Simulation summary

| formula | space group | functional | net spin moment [Bohr magnetons per atom] |
|---|---|---|---|
| Cs2CoFeS4 | Fddd | r2SCAN+rVV10 | 0.1 |
| Y5AlBi2 | Pnma | r2SCAN+rVV10 | 0.2 |
| Li2ZnRhF8 | Cmmm | r2SCAN meta-GGA | 0.1 |
| WNi4Cu | C2/m | r2SCAN meta-GGA | 0.1 |
| ZrMn6Ga2Sn4 | P6/mmm | r2SCAN meta-GGA | 0.0 |
| VCoRhCu | F-43m | r2SCAN meta-GGA | 0.0 |
| RbPbCo2Br8 | R-3 | r2SCAN+U+rVV10 | 0.0 |
| monoclinic CuF2 | P21/c | r2SCAN meta-GGA | 0.0 |
| Ti4VIr5 | Pmmm | r2SCAN meta-GGA | 0.0 |
| β-MnO2 | P4_2/mnm | r2SCAN+U | 0.0 |
| La8Cu7O19 | C2/c | r2SCAN+U | 0.0 |
| AuVTe4 | P2_1/c | r2SCAN+rVV10 | 0.4 |